Computed values

We ran r2SCAN's bands fitted to HSE06's (with spin-orbit coupling) on orthorhombic KBeB₂N₃ [#63] (temperature: 300, bands: hse06, carriers: holes, doping: 19) and found that its band gap of the bands used, in HSE06 with spin-orbit coupling is 2.91 eV. We ran r2SCAN on orthorhombic K₂CuSb [#63] and found that its electronic permittivity by r2SCAN is 6.26. We ran r2SCAN on orthorhombic Sr₂In [#62] and found that its formation energy is -0.42 eV per atom. When orthorhombic PdSnTe [#29] is calculated with r2SCAN+rVV10, the density is 8.39 g/cm³, the energy above competing phases is 16 meV/atom, the cohesive energy is 3.92 eV/atom and the states at Fermi level is 0.17 per eV per atom. We ran HSE06 on Cd3AsCl3 [P-3m1] and found that its computed band gap is 2.40 eV. When trigonal Hg₂CdCl₂F₄ [#164] is calculated with r2SCAN+D4, the density is 5.90 g/cm³ and the energy above competing phases is 111 meV/atom. When tetragonal TbZnAsO [#129] is calculated with PBEsol, harmonic, the lowest optical phonon at Γ (negative if imaginary) by PBEsol is 54 cm⁻¹, the highest phonon at Γ without the LO shift by PBEsol is 507 cm⁻¹, the lowest phonon among the waves that double the cell (negative if imaginary) by PBEsol is 29 cm⁻¹, the most imaginary phonon (negative, or 0 if there is none) by PBEsol is 0 cm⁻¹, the highest phonon by PBEsol is 572 cm⁻¹ and the mean phonon frequency by PBEsol is 209 cm⁻¹. We ran HSE06 on cubic perovskite calcium titanium trioxide and found that its computed least direct gap is 3.93 eV, its density is 3.98 g/cm³ and its energy above competing phases is 58 meV/atom. Experimentally, CaTiO3 (orthorhombic perovskite, Pnma) has a smallest direct gap of 3.5 eV (Gamma-Gamma, approximate). Experimentally, CaTiO3 (perovskite, Pnma) has a density of 4020 kg/m³, or 4.02 g/cm³. When monoclinic Ca₅P₈ [#12] is calculated with r2SCAN+rVV10, the computed least direct gap is 1.39 eV. When tetragonal Zr₂Rh [#139] is calculated with r2SCAN+rVV10, the formation energy is -0.59 eV per atom. When tetragonal CaNi₂P₂ [#139] is calculated with r2SCAN, the volume is 14.1 Å³ per atom. When hexagonal Sc₂ZrN [#194] is calculated with r2SCAN (remark: the magnetic order is undecided), the largest atomic moment is 0.08 μB, the magnetisation is 0.09 T, the size of the spin polarisation at Fermi level is 29 % and the lead of parallel spins over the best other order is 2.5 meV per magnetic atom. When orthorhombic strontium zirconium trioxide [#62] is calculated with r2SCAN, the electronic permittivity is 4.25, the lowest optical vibration at Γ is 95 cm⁻¹, the highest vibration at Γ, with the longitudinal shift is 787 cm⁻¹ and the mean frequency of the polar vibrations is 164 cm⁻¹. We ran r2SCAN on rhombohedral Mg₂InSbO₆ [#146] and found that its Fröhlich coupling α of the electrons is 1.38, its binding of the electrons' large polaron is 104.0 meV, its electronic permittivity behind the polarons is 3.71, its static permittivity behind the polarons is 10.5 and its mean energy of the longitudinal polar phonons is 74 meV. When tetragonal potassium diiodoaurate(I) [#127] is calculated with PBEsol, the volume is 38.7 Å³ per atom. We ran r2SCAN on tetragonal LaRu₄Ir₄Ga₈ [#139] and found that its formation energy is -0.50 eV per atom. We ran r2SCAN on rhombohedral sodium metaniobate [#161] and found that its density is 4.55 g/cm³, its energy above competing phases is -51 meV/atom and its cohesive energy is 5.94 eV/atom. Experiment gives NaNbO3 (orthorhombic, Pbcm) a density of 4.55 g/cm³. When CsCl-type LaIn [Pm-3m] is calculated with r2SCAN, the phonon-limited resistivity at 300 K along the best direction in r2SCAN is 45.89 μΩ cm. When triclinic S₂O₅ [#2] is calculated with HSE06, the computed band gap is 6.30 eV. When tetragonal PbSn₂S₃ [#139] is calculated with r2SCAN+rVV10, the density is 6.02 g/cm³, the energy above competing phases is 66 meV/atom, the cohesive energy is 3.72 eV/atom and the states at Fermi level is 0.01 per eV per atom. We ran r2SCAN+rVV10 on orthorhombic BaAg₂P₄ [#70] and found that its volume is 21.6 Å³ per atom. We ran the learned potential PET-MAD, at its own relaxed structure and not DFT's on tetragonal KAu₂Si₂ [#139] and found that its volume in a learned potential, at its own relaxed structure is 20.38 Å³ per atom, its formation energy in a learned potential, at its own relaxed structures is -0.133 eV per atom and its energy above rivals in a learned potential, at its own relaxed structures is 152 meV per atom. When hexagonal BaLaAgCl₆ [#174] is calculated with PBEsol, the computed least direct gap is 3.55 eV. We ran r2SCAN on hexagonal Zn₂Pt₃O₈ [#186] and found that its net magnetic moment is 0.00 μB per atom.